DFT results

The (101) surface of Cu2ZnBr4 (I-42m) (5.0 Å film) was studied in r2SCAN, where its electron affinity equals 3.14 eV.

IrIn2(110) (#225) (8.9 Å thick film) was studied in optB88-vdW, where its work function equals 4.56 eV.

Within SCAN, a neutral vacant tantalum site in ordered Ta0.5Nb0.5SiP (#99) (24-atom supercell) is found to have a density of states within about 0.4 eV of the Fermi level of 0.235 states/eV per atom.

Within r2SCAN+D3(BJ), Hf substituting for Ca in Ca2YPt9 (C2/m) (1 in 6) (remark: doubtful: it includes the strain energy of another functional's geometry) is found to have a substitution energy of 0.73 eV.

Within r2SCAN+SOC, palladium replacing platinum (site 2 of 4) in Hf2Pt9Zn (#123) (1 of 18 replaced) (remark: doubtful: it includes the strain energy of another functional's geometry) is found to have a substitution energy of 0.22 eV.

Within MACE-MPA-0+D3(BJ) (machine-learned potential), a neutral vacant oxygen site (next to 1 Mg and 3 Zn) in MgCdZnO3 (#186) (48-site supercell, all Δμ = 0 relative to the elemental phases) is found to have a defect formation energy of 4.94 eV.

Within TASK, ScCr2Te4(001) (#12) (12.2 Å thick film) is found to have a net moment of 1.01 μB/atom.

Within PBEsol+DMFT, Hf substituting for Ta in TaNbV2N4 (P-6m2) (1 in 4) is found to have a largest lasting moment of a d shell in the paramagnet of 0.132 μB and a largest instantaneous moment of a d shell of 1.700 μB.

A neutral gallium antisite on the indium site (site 1 of 2) in ordered In0.25Ga0.125Al0.625N (#8) (32-site supercell, all Δμ = 0 relative to the elemental phases) was studied in PET-OMat-S+D3(BJ) (machine-learned potential), where its defect formation energy equals -1.45 eV.

Silver replacing copper in stannite-type Cu2HgSnTe4 (1 of 8 replaced) was studied in r2SCAN, where its lattice constant a equals 6.297 Å, its lattice constant c equals 12.40 Å, its mean distance from the doped site to its 4 nearest neighbours equals 2.755 Å and its change in volume per atom equals 1.467 %.

A neutral vacant lithium site in K2LiSb (#63) (32-site supercell, all Δμ = 0 relative to the elemental phases) was studied in PBEsol (remark: doubtful), where its defect formation energy equals 1.43 eV.

Within HSE06, La3ScO6 (#38) is found to have a calculated widest gap near the Fermi level of 5.129 eV and a calculated gap between filled and empty levels of 5.129 eV.